| formula | space group | method | remark | result |
|---|---|---|---|---|
| Pb3SSe2 | P-3m1 | optB86b-vdW | doubtful: it includes the strain energy of another functional's geometry | formation enthalpy -0.62 eV per atom |
| Y3Fe4Ga4 | I-43m | PET-OMat-S (machine-learned potential) | - | cell volume per atom 18.1 A^3/atom |